Crystal	Symmetry	System	Theory	Result
Sn<sub>2</sub>Au<sub>2</sub>YCa	P-3m1	on the lattice of CaYCu2Sn2	DFT (r2SCAN)	average nearest-neighbor distance 2.802 Å; Au-site bond length averaged over the 3 nearest neighbours 2.624 Å
NpOSe	P4/nmm	+2.4% uniaxial strain along [100], other dimensions held	DFT-PBEsol	average nearest-neighbor distance 2.526 Å; shortest Se–X distance (X in the first shell) 3.025 Å; maximum first-shell Se–neighbour separation r<sub>max</sub> 3.256 Å
Sn<sub>2</sub>CoLa<sub>6</sub>	P-62m	+1.5% biaxial strain in the (0001) plane, other dimensions held	DFT (r2SCAN)	average nearest-neighbor distance 3.191 Å; shortest Co–X distance (X in the first shell) 2.926 Å; maximum first-shell Co–neighbour separation r<sub>max</sub> 2.926 Å
La4Au3Li	Pmm2	on the lattice of La4Au3Zn	DFT-PBEsol	average nearest-neighbor distance 3.017 Å; Li-site bond length averaged over the 9 nearest neighbours 3.114 Å
SnSe	P63/mmc	on the lattice of SnS	DFT (r2SCAN)	average nearest-neighbor distance 2.929 Å; Se-site bond length averaged over the 6 nearest neighbours 2.929 Å
Bi<sub>5</sub>SnBa<sub>2</sub>	I4mm	on the lattice of Ba2AlBi5	DFT-PBEsol	average nearest-neighbor distance 3.300 Å; Sn-site bond length averaged over the 4 nearest neighbours 3.181 Å
InPd<sub>2</sub>AgAu	R3m	on the lattice of AuAgCu2In	DFT (r2SCAN)	average nearest-neighbor distance 2.712 Å; Pd-site bond length averaged over the 12 nearest neighbours 2.852 Å
YAgSe2	C2/m	+3% biaxial strain in the (100) plane, other dimensions held	DFT (r2SCAN)	average nearest-neighbor distance 2.733 Å; shortest Ag–X distance (X in the first shell) 2.654 Å; maximum first-shell Ag–neighbour separation r<sub>max</sub> 3.007 Å